## a-InGaZnO4 (cooling rate 270 K/ps), Ga atom (neighbours O at 1.84, 1.91 and 1.96 Å; H at 1.56 Å; nearest metal Zn at 3.02 Å; 1.56 Å from the defect) at interstitial H (charge -1; as H on metal; nearest metals Ga at 1.6 Å, Zn at 2.5 Å, Zn at 2.8 Å, Ga at 3.1 Å and Ga at 3.2 Å)
HSE06 ΔSCF on r2SCAN geometries results
remark: not checked against measurements; a learned potential made the glass; usually not the lowest form at this charge; without the cell's charged background, about 0.2 eV higher per unit of positive charge
Ga 2p binding energy relative to the average for gallium in the defect-free film: -0.64 eV

## hexane adsorbed on α-cristobalite SiO2(101) with 4.9 single silanols per nm², coverage 0.61 per nm², intact
RPBE-D3//r2SCAN+rVV10 results
remark: the same calculation in r2SCAN+rVV10 missed its lab check
E_ads (negative for stable adsorption): -0.45 eV

## Ni2Al3 (P-3m1), antisite disorder, long-range order parameter 0.00, where 1 is ordered and 0 random, atoms at rest, averaged over directions
LDA + Kubo-Greenwood on PBEsol geometries results
remark: not checked against measurements; the lattice partly rebuilt itself on relaxing; a cell changed shape, which a film might not allow
residual electrical resistivity: 102 uOhm cm

## O vacancy in a stack of orthorhombic Hf0.5Zr0.5O2 between TiN(111) electrodes, 1.4 Å from the electrode's outer plane at interface 2, at a site bonded to 2 Hf + 3 Ti, 6.3×10¹³ per cm²
LAK results
remark: one site in one model; the oxide holds a little charge at the Fermi level; only its sign was checked against measurements
electron barrier shift (positive for an increase in effective work function): 0.01 eV

## gaseous SiH2FCl, name: chlorofluorosilane
ωB97X-D3(BJ) results
zero-point energy correction: 0.598 eV
lowest harmonic vibrational frequency: 249 cm^-1
highest harmonic frequency ω_max: 2316 cm^-1

## reaction Ru(cymene)(chd)* + O* → Ru(cyclo[C(CH(CH2)(CH3))CHCHC(CH3)CHCH])(chd)* + OH* on Ru(10-15), chd: 1,3-cyclohexadiene, cymene: p-cymene
optB88-vdW//rev-vdW-DF2 results
remark: the same calculation in rev-vdW-DF2 missed its lab check; close to its periodic image, so may depend on the cell's size; the barrier may be far too high, as the path may not begin at the reactant's lowest pose
E_TS − E_IS, with the reactants adsorbed separately as the initial state: 2.09 eV

## gas-phase dissociative ionization e⁻ + Mo(EtCp)2 → Mo(EtCp)⁺ (rearranged) + EtCp + 2 e⁻
B2GP-PLYP-D3(BJ)//ωB97X-D3(BJ) results
remark: not checked against measurements
E_th (thermochemical, 0 K): 11.18 eV

## bixbyite In2O3 (Ia-3), Er on In's site, on the 24d site with 6 O neighbours at a mean 2.19 Å
DD-RSH-CAM results
remark: this charge state isn't settled
minimum Er–O interatomic distance in charge state +2: 2.19 Å
distance of the Er atom from the lattice site, charge +2: 0.19 Å
minimum Er–O interatomic distance in charge state 0: 2.21 Å
distance of the Er atom from the lattice site, charge 0: 0.01 Å

## B-doped wurtzite AlN with B on 4.17% of cation sites, (0001) film at 0% biaxial strain, one quasi-random Al46B2N48 cell
HSE06 on r2SCAN+rVV10 geometries results
remark: this method missed its lab check
calculated E_gap (counting any defect levels): 5.66 eV

## amorphous HfO2 with 6.7 F per nm², reaction Hf(hfac)3* + F* + Hhfac(g) → Hf(hfac)4* + HF(g) at a top Hf atom (originally bonded to 5 F and 1 O), 1.19 nm² cell
HSE06-D3(BJ)//r2SCAN+rVV10 results
remark: not checked against measurements; a state may be metastable; crowded by its periodic images; one patch of a glass that a learned potential made; the surface is metastable, as it has a lower form
ligand-uptake reaction energy: 1.61 eV

## amorphous Ga-Zn oxide (Ga:Zn = 5:1), O atom (bonded to 2 Ga and 2 Zn; 3.25 Å from the defect) at interstitial H (charge +1; as a hydroxyl; nearest metals Ga at 2.5 Å, Zn at 2.6 Å, Ga at 2.8 Å, Ga at 3.4 Å and Zn at 3.5 Å)
r²SCAN results
remark: such values missed their lab check; a learned potential made the glass; includes a lasting rearrangement of the glass
nuclear quadrupole coupling constant C_Q of ¹⁷O: 2.30 MHz
EFG tensor asymmetry: 0.62

## additional Zn atom in organosilicate glass (SiCOH) containing one CH3 group for every three Si, charge +2, Fermi level at mid-gap, mean over cells' lowest sites
r²SCAN results
remark: not checked against measurements; the glass is a bond-switching model
incorporation energy with respect to bulk Zn: 3.50 eV
solution energy relative to a free zinc atom: 2.02 eV

## surface step cyclo[CH2CH2CH2CH2CH2]* → cyclo[CH2CH2CH2CH2CH]* + H* on the Ru/Si-terminated CsCl-type RuSi(110) surface
harmonic transition-state theory on RPBE//rev-vdW-DF2 results
remark: the reactant is unbound in this method, so this means little
log10(k_1/s⁻¹), forward step, T = 200 °C: -0.1
log10(k_1/s⁻¹), forward step, T = 300 °C: 2.1
log10(k_1/s⁻¹), forward step, T = 400 °C: 3.7

## non-crystalline Al2O3 with 7.2 surface OH groups per square nanometer, reaction [C2H3O2]* + MoO2Cl2 → Cl* + [C2H3O2]MoO2Cl* at a full inhibitor layer of acetic acid (bound by AcOH + OH* → C2H3O2* + H2O; 5.4 per nm²), less one molecule per cell,, 1.11 nm² cell
ωB97M-V//r2SCAN+rVV10 results
remark: not checked against measurements; one patch of a glass that a learned potential made; the reference layer relaxed to a lower form; the slab has a lower form
ΔE_TS (vs. separated reactants): 0.23 eV
E_a from the adsorbed state: 1.42 eV
ΔE, separated reactants → adsorbed products: -0.25 eV

## a free-standing (010) film of 2 cation layers cut from polar orthorhombic (Pca21) Hf0.5Zr0.5O2, polar axis c, Hf and Zr in alternate planes, with 2 × (O replaced by 2 F) on each face per 27 Å² cell
one-shot HSE06 on r2SCAN+rVV10 orbitals and geometries results
remark: this method missed its lab check; it may have no barrier to the lower form; only metastable; the k-mesh can miss a band edge
ionization energy from the bulk VBM averaged over both surfaces: 10.70 eV

## asymmetric 45.0° grain boundary (4 -4 1)/(-1 -14 10) (Σ99) in fluorite CoSi2
PBEsol + Landauer transport results
remark: the same calculation in r2SCAN missed its lab check on pure metals' clean boundaries
specific resistance: 2.13 fΩ m²
average reflection probability R for electrons incident from the (4 -4 1) grain: 63.5 %
average reflection probability R for electrons incident from the (-1 -14 10) grain: 63.2 %
G/A (Landauer): 0.2967 ×10¹⁵ S/m²

## V_N near the SiO2/GaN(1-100) interface, 6.2 Å into the GaN from interface 2, at a site bonded to 4 Ga
HSE06 results
remark: one site in one model; a metastable level; this method missed its lab check
(+2/+1) charge transition level above the VBM of amorphous SiO2: 1.62 eV
trap level (+2/+1) below E_C of a-SiO2: 5.85 eV

## amorphous mixed oxide of indium, gallium and zinc in the atomic proportions 1:2:1, O atom (bonded to 2 In and 1 Ga; 2.74 Å from the defect) at interstitial H (charge -1; as H on metal; nearest metals In at 1.8 Å, Ga at 2.2 Å, Ga at 2.7 Å, Zn at 3.1 Å and In at 3.1 Å)
r²SCAN results
remark: not checked against measurements; a learned potential made the glass; usually not the lowest form at this charge; without the cell's charged background, about 0.2 eV higher per unit of positive charge; with the core hole its sign may differ
initial-state O 1s binding energy relative to the average for oxygen in the defect-free film: -0.58 eV
initial-state ΔBE(O 1s) vs. the same atom without the defect: -0.10 eV

## La3Sn7 (Cmmm), r2SCAN structure, axes a < c < b
r²SCAN results
⟨v_F⟩: 6.11 ×10⁵ m/s

## NH3(a) + O(a) → NH2(a) + OH(a) on TaSi2(10-12) (Si-terminated)
harmonic transition-state theory on optB88-vdW//rev-vdW-DF2 results
remark: the same calculation in rev-vdW-DF2 missed its lab check on barriers; the surface itself rearranges; the barrier may be too low, as DFT didn't follow the whole path
common logarithm of the rate constant of the forward reaction in s⁻¹ per site, at 200 °C and unit coverages: 4.4
common logarithm of the rate constant of the forward reaction in s⁻¹ per site, at 300 °C and unit coverages: 5.8
common logarithm of the rate constant of the forward reaction in s⁻¹ per site, at 400 °C and unit coverages: 6.8

## 4H-silicon carbide, C-O pair (C_i–O_i), 4H polytype, charge +2, Cs symmetry, local vibrational mode: the 3rd highest of 6 found about its light atoms
r²SCAN results
remark: further local modes may be missing
¹²C→¹³C isotope shift of the harmonic frequency for the defect's C atom: -2.4 cm^-1
isotopic shift in harmonic frequency when the defect's ¹⁶O is replaced by ¹⁸O: -39.5 cm^-1

## elementary step C2H5* → CH3* + CH2* on θ-CuAl2(001) with Al termination
harmonic transition-state theory on RPBE//rev-vdW-DF2 results
log10(k_1/s⁻¹), forward step, T = 200 °C: -6.0
log10(k_1/s⁻¹), forward step, T = 300 °C: -2.6
log10(k_1/s⁻¹), forward step, T = 400 °C: -0.3
lg(k_rev/s⁻¹) at 300 °C, site-normalised, unit coverages: -6.9

## ZrCp(NMe2)3 adsorbed on bare Ti(0001), coverage 0.84 per nm², reacted: split into ZrC9H15N2 (on Ti), 4 × H (on Ti) and C2H4N (on Ti), 1 Zr-N and 4 C-H bonds opened
vdW-DF2 results
remark: the same calculation in r2SCAN+rVV10 missed its lab check; other products may be lower
reactive adsorption energy E_ads vs. gas-phase adsorbate (more negative = stronger binding): -7.25 eV

## reaction MoCp2Cl2* + B* → MoCp2Cl* + BCl* on Mo(110)
rev-vdW-DF2 results
remark: this method missed its lab check; the barrier may be far too high, as the path may not begin at the reactant's lowest pose
E_TS − E_IS, with the reactants adsorbed separately as the initial state: 1.60 eV